Calculated properties

Compound	Space group	System	Theory	Result
FeCoGa2	P4/mmm	-	PBEsol	average volume per atom 11.5 Å^3/atom
CoFe$_{2}$Pt	P4/mmm	fixed RuFe$_{2}$Pt cell	AM05	calculated bandgap 0.00 eV